Calculated properties

Formula	Case	Method	Remark	Result
the reaction Mo(CO)6* → Mo(CO)5* + CO* on Mo(321)	-	harmonic transition-state theory on RPBE//rev-vdW-DF2	-	decadic logarithm of the forward rate coefficient in s⁻¹ at 200 °C 12.5; decadic logarithm of the forward rate coefficient in s⁻¹ at 300 °C 12.5; decadic logarithm of the forward rate coefficient in s⁻¹ at 400 °C 12.5; log10 of the reverse rate constant in s⁻¹ at 300 °C, per site at unit coverages 4.3
the reaction Ir(C2H4)2(Cp)* → Ir(C2H4)2* + (Cp)* on Ir(211) precovered with 7.7 NH per nm²	1.82 nm² cell	harmonic transition-state theory on RPBE//rev-vdW-DF2	an adsorbate's ring lies on the surface, and has nearly left its metal; may be too fast, as any rise to the separated fragments isn't counted; the reactant is unbound in this method, so this means little	decadic logarithm of the forward rate coefficient in s⁻¹ at 200 °C 11.5; decadic logarithm of the forward rate coefficient in s⁻¹ at 300 °C 11.8; decadic logarithm of the forward rate coefficient in s⁻¹ at 400 °C 12.0